Calculated properties

At the G0W0@ωB97X-D3(BJ)//ωB97X-D3(BJ) level, gaseous TaCl4(dmp) (name: tetrachloro(3-dimethylaminopropyl)tantalum) (remark: not checked against measurements) shows a BE of occupied level 1 (levels counted from the highest, degeneracies grouped) of 9.6 eV, a BE of occupied level 2 (levels counted from the highest, degeneracies grouped) of 10.7 eV, a BE of occupied level 3 (levels counted from the highest, degeneracies grouped) of 10.9 eV, a BE of occupied level 4 (levels counted from the highest, degeneracies grouped) of 10.9 eV, a BE of occupied level 5 (levels counted from the highest, degeneracies grouped) of 11.2 eV and a BE of occupied level 6 (levels counted from the highest, degeneracies grouped) of 11.6 eV. At the G0W0@ωB97X-D3(BJ)//ωB97X-D3(BJ) level, gaseous CF2Cl (name: chlorodifluoromethyl radical) (remark: not checked against measurements) shows a BE of occupied level 1 (levels counted from the highest, degeneracies grouped) of 10.2 eV, a BE of occupied level 2 (levels counted from the highest, degeneracies grouped) of 13.1 eV, a BE of occupied level 3 (levels counted from the highest, degeneracies grouped) of 13.6 eV, a BE of occupied level 4 (levels counted from the highest, degeneracies grouped) of 15.7 eV, a BE of occupied level 5 (levels counted from the highest, degeneracies grouped) of 16.1 eV and a BE of occupied level 6 (levels counted from the highest, degeneracies grouped) of 16.3 eV.